Calculated properties

Formula & Symmetry & System & Method & Remark & Local magnetic moment on the Zn atom in charge state 0, within its PAW sphere [Bohr magnetons] \\
\hline
α-quartz SiO2 & P3221 & Zn on Si's site & r2SCAN & the spin is unsure; this charge state isn't settled & 0.20 \\
4H-CSi & - & substitutional Zn impurity at the Si site, lattice site of multiplicity 2 and Wyckoff letter b, bonded to 4 C, bond lengths averaging 1.89 Å & r2SCAN & the spin is unsure; this charge state isn't settled & 0.16 \\
Al3N4Y & #8 & substitutional Zn impurity at the Al site, ordered-alloy cell, site 2a, N coordination number 4, mean interatomic distance to these N atoms 1.96 Å & r2SCAN & the spin is unsure; this charge state isn't settled & 0.01 \\
HfO4Si & #141 & substitutional Zn impurity at the Si site & r2SCAN & the spin is unsure; this charge state isn't settled & 0.26 \\